First-principles data

[r²SCAN+rVV10] amorphous Sb40Se32Te28 (remark: a learned potential made the glass): ρ = 5.531 g/cm³, E-modulus = 19.5 GPa, average atomic coordination = 2.58, bond length (mean) = 2.763 Å, formation energy per atom (E_form) = -0.103 eV/atom
[r²SCAN+rVV10] melt-quenched amorphous Sb–Te (23 at.% Sb and 77 at.% Te) (remark: a learned potential made the glass): ρ = 5.894 g/cm³, E-modulus = 21.8 GPa, average atomic coordination = 2.57, formation energy per atom (E_form) = 0.0431 eV/atom
[r²SCAN+rVV10] melt-quenched amorphous Hf0.56Si0.15Zr0.15Al0.14Ox (remark: a learned potential made the glass): ρ = 7.080 g/cm³, E-modulus = 135 GPa, mean number of nearest neighbours around a cation = 5.79, bond length (mean) = 2.029 Å, formation energy per atom (E_form) = -3.52 eV/atom
[r²SCAN+rVV10] melt-quenched amorphous Zr-Hf-O-N (cation ratio Zr:Hf = 88:12, N/(N+O) = 0.16) (remark: a learned potential made the glass): ρ = 6.051 g/cm³, E-modulus = 144 GPa, mean number of nearest neighbours around a cation = 6.37, bond length (mean) = 2.140 Å, formation energy per atom (E_form) = -3.31 eV/atom
[r²SCAN+rVV10] melt-quenched amorphous tin indium gallium oxide (Sn0.47In0.27Ga0.26O1.735) (remark: a learned potential made the glass): ρ = 6.371 g/cm³, E-modulus = 118 GPa, mean number of nearest neighbours around a cation = 5.52, bond length (mean) = 2.055 Å, formation energy per atom (E_form) = -1.82 eV/atom
[r2SCAN] a-W–Y–Zr–Al (51 at.% W, 20 at.% Y, 17 at.% Zr and 12 at.% Al) (remark: a learned potential made the glass): ρ = 10.61 g/cm³, average atomic coordination = 12.3, bond length (mean) = 3.056 Å, formation energy per atom (E_form) = 0.240 eV/atom
[r²SCAN+rVV10] melt-quenched amorphous Si-Al-O-N (cation ratio Si:Al = 63:37, N/(N+O) = 0.12) (remark: a learned potential made the glass): ρ = 2.605 g/cm³, E-modulus = 107 GPa, mean number of nearest neighbours around a cation = 4.13, bond length (mean) = 1.706 Å, formation energy per atom (E_form) = -2.75 eV/atom
[r²SCAN+rVV10] amorphous Hf50Sr50 oxide (remark: a learned potential made the glass): ρ = 6.766 g/cm³, E-modulus = 85.2 GPa, mean number of nearest neighbours around a cation = 6.13, bond length (mean) = 2.333 Å, formation energy per atom (E_form) = -3.51 eV/atom
[r2SCAN] amorphous Ni82Si18 (remark: a learned potential made the glass): ρ = 8.216 g/cm³, average atomic coordination = 12.2, bond length (mean) = 2.463 Å, formation energy per atom (E_form) = -0.188 eV/atom
[r²SCAN+rVV10] melt-quenched amorphous Si0.58Al0.36P0.06Ox (remark: a learned potential made the glass): ρ = 2.438 g/cm³, E-modulus = 77.2 GPa, mean number of nearest neighbours around a cation = 4.05, bond length (mean) = 1.667 Å, formation energy per atom (E_form) = -2.97 eV/atom
[r²SCAN+rVV10] amorphous As39Sb16Ge8Te37 (remark: a learned potential made the glass): ρ = 5.518 g/cm³, E-modulus = 25.4 GPa, average atomic coordination = 2.78, bond length (mean) = 2.664 Å, formation energy per atom (E_form) = 0.0740 eV/atom
[r²SCAN+rVV10] melt-quenched amorphous HfZrSiOx (Hf:Zr:Si = 41:35:24) (remark: a learned potential made the glass): ρ = 6.335 g/cm³, E-modulus = 124 GPa, mean number of nearest neighbours around a cation = 5.80, bond length (mean) = 2.037 Å, formation energy per atom (E_form) = -3.50 eV/atom